Calculated properties

HSE06+BSE predicts that 2H-S2Sn ([1-100]–[11-20] shear strain: +1.2%) has a binding energy Eb of the lowest-energy direct exciton of 0.421 eV.

HSE06 gives Cu3La3Sb4 in I-43d, No. 220 (at a pressure of 2 GPa) a calculated smallest valence-to-conduction band gap at the same k-point of 0.639 eV and a median optical transition energy E_med of 2.517 eV.

optB88-vdW gives HfMoSe6Zr in R3, No. 146 a magnetization M of 0.2 Bohr magnetons per atom.

LDA gives AgZn in Fd-3m, No. 227 a calculated band gap of 0.0 eV. Experimentally, AgZn (phase not stated) has a band gap of 0 eV (metallic, no gap).